Calculated properties

Crystal, Space group, Case, Functional, Remark, Result
In4HgP4S, "I-4, no. 82", zinc-on-indium substitution (Zn_In), "r2SCAN, against HSE06's band edges", -, "donor ionization energy ΔED from the conduction band edge 0.96 eV; acceptor ionisation energy (EA − EV) 0.04 eV; deepest defect energy level (above the VBM or below the CBM, whichever is closer) 0.04 eV"
CsCl-type MnHg, Pm-3m, (111) surface, DFT (r2SCAN), perhaps lowered by a distortion, surface energy 0.98 J/m2